formula; system; functional; remark; isotropic value of the ⁶⁷Zn hyperfine A tensor [MHz]; smallest-magnitude ⁶⁷Zn A-tensor principal component [MHz]; intermediate-magnitude principal value of the ⁶⁷Zn hyperfine tensor [MHz]; principal value of A(⁶⁷Zn) with the largest magnitude [MHz]
low-density non-crystalline InGaZnO4 (mass density 5.24 g/cm³); "Zn atom (neighbours O at 1.88 and 2.19 Å; H at 1.68 Å; nearest metal Ga at 2.54 Å; 1.68 Å from the defect) at an O vacancy holding one H (charge 0; as H on metal; the missing O was bonded to 1 In and 2 Zn; nearest metals Zn at 1.9 Å, In at 2.4 Å, Zn at 2.9 Å, Ga at 3.1 Å and Ga at 3.4 Å)"; LAK on r2SCAN geometries; "not checked against measurements; a learned potential made the glass; the structure isn't a minimum in HSE06; the isotropic part lacks core polarization; this form is never the stable one in HSE06"; 333; 317; 320; 361
amorphous Ga-Zn-O with Ga:Zn = 1:5; "Zn atom (neighbours O at 1.95, 1.95 and 1.98 Å; nearest metal Zn at 2.65 Å; 1.37 Å from the defect) with the most spin in its sphere at an O vacancy (charge +1; the missing O was bonded to 1 Ga and 3 Zn; nearest metals Zn at 1.4 Å, Zn at 2.1 Å, Zn at 2.2 Å, Ga at 2.3 Å and Zn at 3.4 Å)"; LAK on r2SCAN geometries; "not checked against measurements; a learned potential made the glass; the isotropic part lacks core polarization; this form is never the stable one in HSE06"; 313; 298; 302; 338
amorphous In-Ga-Zn-O (In:Ga:Zn = 1:3:6); "Zn atom (neighbours O at 1.90, 1.96 and 1.99 Å; nearest metal Zn at 2.64 Å; 1.96 Å from the defect) at an O vacancy (charge +1; the missing O was bonded to 4 Zn; nearest metals Zn at 1.9 Å, Zn at 2.0 Å, Zn at 2.8 Å, Zn at 2.9 Å and Zn at 3.2 Å)"; LAK on r2SCAN geometries; "not checked against measurements; a learned potential made the glass; the isotropic part lacks core polarization; this form is never the stable one in HSE06"; 235; 224; 228; 254
amorphous Ga-Zn-O with Ga:Zn = 1:1; "Zn atom (neighbours O at 1.93, 1.94 and 1.97 Å; nearest metal Ga at 3.09 Å; 1.9 Å from the defect) at an O vacancy (charge +1; the missing O was bonded to 2 Ga and 1 Zn; nearest metals Ga at 1.9 Å, Zn at 1.9 Å, Ga at 2.5 Å, Zn at 3.0 Å and Ga at 3.4 Å)"; r2SCAN; "not checked against measurements; a learned potential made the glass; the isotropic part lacks core polarization; this form is never the stable one in HSE06"; 104; 95.0; 98.0; 118
amorphous In-Ga-Zn-O (In:Ga:Zn = 1:1:2); "Zn atom (neighbours O at 1.92, 1.99, 2.06 and 2.11 Å; H at 1.67 Å; nearest metal Zn at 2.82 Å; 1.67 Å from the defect) at interstitial H (charge 0; as H on metal; nearest metals Zn at 1.7 Å, Zn at 1.7 Å, Ga at 2.7 Å, Zn at 3.1 Å and In at 3.2 Å)"; r2SCAN; "a learned potential made the glass; the structure isn't a minimum in HSE06; the isotropic part lacks core polarization; this form is never the stable one in HSE06"; -50.1; -38.7; -41.5; -70.1
amorphous Ga-Zn-O with Ga:Zn = 1:2; "Zn atom (neighbours O at 1.89, 1.92, 2.10, 2.23 and 2.31 Å; nearest metal Ga at 2.78 Å; 6.88 Å from the defect) at an O vacancy holding one H (charge 0; as H on metal; the missing O was bonded to 2 Ga and 1 Zn; nearest metals Zn at 1.6 Å, Ga at 1.8 Å, Zn at 3.0 Å, Ga at 3.0 Å and Zn at 3.4 Å)"; LAK on r2SCAN geometries; "not checked against measurements; a learned potential made the glass; the isotropic part lacks core polarization; this form is never the stable one in HSE06"; -7.1; -6.8; -7.1; -7.3